Computed values

DFT-r2SCAN predicts that Co5FeS8 [F-43m] has a nearest-neighbour Co–S distance of 2.25 angstrom and a nearest-neighbour Fe–S distance of 2.26 angstrom.

r²SCAN+U predicts that trigonal Ba3CdPu2O9 [P321, #150] has a nearest-neighbour Pu–O distance of 2.08 angstrom, a nearest-neighbour Cd–O distance of 2.29 angstrom and a nearest-neighbour Ba–O distance of 2.75 angstrom.